DFT results

Calculations on the La_Hf-F_i complex in monoclinic HfO2 with DFT (r2SCAN) yield a metastable (2−/−) double acceptor level above the valence band of 0.89 eV.
With hybrid DFT (HSE06), we obtain for Sn on In's site next to a vacancy of In in InGaZnO4 (space group P2/m) (an ordered alloy) a metastable (−/0) acceptor level above the valence band of 0.78 eV and a metastable (−/0) acceptor level below the conduction band of 2.21 eV.
Calculations on Al on Si's site next to interstitial O in diamond cubic Si (space group Fd-3m) with hybrid DFT (HSE06) yield a metastable (0/+) donor level above the valence band of 0.31 eV, a metastable (0/+) donor level below the conduction band of 0.84 eV, a metastable (−/0) acceptor level above the valence band of 0.19 eV and a metastable (−/0) acceptor level below the conduction band of 0.95 eV.
Calculations on the O_i-O_i complex in beta-Ga2O3 with DFT (r2SCAN) yield a metastable (+/2+) double donor level above the valence band of 0.21 eV, a metastable (0/+) donor level above the valence band of 0.66 eV, a metastable (−/0) acceptor level above the valence band of 2.16 eV and a metastable (2−/−) double acceptor level above the valence band of 1.69 eV.
Calculations on Ga on Al's site next to interstitial O in alpha-Al2O3 (space group R-3c) with hybrid DFT (HSE06) yield a metastable (−/0) acceptor level above the valence band of 4.54 eV, a metastable (−/0) acceptor level below the conduction band of 3.57 eV, a metastable (2−/−) double acceptor level above the valence band of 3.80 eV, a metastable (2−/−) double acceptor level below the conduction band of 4.31 eV, a metastable (3−/2−) triple acceptor level above the valence band of 8.07 eV and a metastable (3−/2−) triple acceptor level below the conduction band of 0.03 eV.
Calculations on the C_O-F_i complex in monoclinic ZrO2 (space group P2_1/c) with hybrid DFT (HSE06) (remark: C_O–F_i(0) can rearrange into a lower defect; the host may rearrange around C_O–F_i(0); C_O–F_i can rearrange into a lower defect) yield a metastable (0/+) donor level above the valence band of 2.79 eV and a metastable (0/+) donor level below the conduction band of 2.41 eV.
Calculations on Ge on La's site next to Hf on La's site in hexagonal La2O3 (space group P-3m1) with DFT (r2SCAN) (remark: the host may rearrange around Ge_La–Hf_La(0)) yield a metastable (0/+) donor level above the valence band of 1.92 eV and a metastable (−/0) acceptor level above the valence band of 3.82 eV.
Calculations on the Ta_Hf-V_O complex in ordered Hf0.5Zr0.5O2 (space group Pc) (an ordered alloy) with PBE0 yield a metastable (4−/3−) transition level above the valence band of 5.95 eV.
Calculations on the Al_Zn-V_S complex in zinc-blende ZnS (space group F-43m) with hybrid DFT (HSE06) yield a metastable (−/0) acceptor level above the valence band of 2.45 eV and a metastable (−/0) acceptor level below the conduction band of 0.93 eV.
With DFT (r2SCAN), we obtain for the N_O-V_O complex in zircon-type HfSiO4 a metastable (3+/4+) transition level above the valence band of -0.36 eV, a metastable (0/+) donor level above the valence band of 3.00 eV, a metastable (−/0) acceptor level above the valence band of 2.74 eV, a metastable (2−/−) double acceptor level above the valence band of 5.98 eV and a metastable (3−/2−) triple acceptor level above the valence band of 5.76 eV.
With DFT (r2SCAN), we obtain for the Hf_Si-Li_i complex in low quartz (SiO2) a metastable (0/+) donor level above the valence band of 5.55 eV.
With hybrid DFT (HSE06), we obtain for the O_i-O_i complex in 4H-SiC (space group P6_3mc) a metastable (0/+) donor level above the valence band of 0.34 eV, a metastable (0/+) donor level below the conduction band of 2.80 eV, a metastable (2−/−) double acceptor level above the valence band of 0.80 eV and a metastable (2−/−) double acceptor level below the conduction band of 2.34 eV.
With DFT (r2SCAN), we obtain for the C_Ga-Sn_Ga complex in wurtzite GaN a metastable (+/2+) double donor level above the valence band of 1.64 eV and a metastable (0/+) donor level above the valence band of 1.52 eV.
Calculations on the Li_Zn-N_Se complex in zinc-blende ZnSe (space group F-43m) with hybrid DFT (HSE06) (remark: the host may rearrange around Li_Zn–N_Se(+1)) yield a metastable (0/+) donor level above the valence band of 0.39 eV and a metastable (0/+) donor level below the conduction band of 2.02 eV.
With DFT (r2SCAN), we obtain for Ge on Si's site next to O on N's site in beta-Si3N4 (space group P63/m) (remark: the host may rearrange around Ge_Si–O_N(-3); some electrons of Ge_Si–O_N(-3) may be the host's own) a metastable (3−/2−) triple acceptor level above the valence band of 4.76 eV.
Calculations on the V_Ti defect in tetragonal SrTiO3 (space group I4/mcm) with DFT (r2SCAN) (remark: sensitive to the host's soft mode; the perfect host can distort, which the reference lacks; the host may rearrange around v_Ti(0); v_Ti can rearrange into a lower defect) yield a metastable (−/0) acceptor level above the valence band of 0.61 eV.